Calculations on ordered Mg0.5Zn0.5Se (space group P-6m2, hexagonal) with DFT-LDA yield an elastic constant C44 of 27.01 GPa, a Poisson's ratio (Hill average) of 0.365, a longitudinal speed of sound in a polycrystal of 4.418 km/s, a transverse speed of sound in a polycrystal of 2.037 km/s and an elastic Debye temperature of 240.9 K.
With PET-OMat-S (machine-learned potential), we obtain for C2 Pb2 Ta3 Ti1 (space group P3m1, trigonal) an elastic constant C44 of 54.41 GPa, a Poisson's ratio (Hill average) of 0.312, a longitudinal speed of sound in a polycrystal of 3.975 km/s, a transverse speed of sound in a polycrystal of 2.078 km/s and an elastic Debye temperature of 272.4 K.
Calculations on Al2 Mn1 O6 Pb1 (space group R3, rhombohedral) with r2SCAN meta-GGA (remark: not the ground state) yield an elastic constant C44 of 63.73 GPa, a largest spin moment on one atom of 2.656 μB, a Poisson's ratio (Hill average) of 0.295, a longitudinal speed of sound in a polycrystal of 6.656 km/s, a transverse speed of sound in a polycrystal of 3.589 km/s and an elastic Debye temperature of 548.1 K.
Calculations on As2 Cd1 Rb2 Sr1 (space group P-4m2, tetragonal) with PET-OMAD-S (machine-learned potential) yield an elastic constant C44 of 8.61 GPa, a Poisson's ratio (Hill average) of 0.279, a longitudinal speed of sound in a polycrystal of 2.968 km/s, a transverse speed of sound in a polycrystal of 1.644 km/s and an elastic Debye temperature of 171.0 K.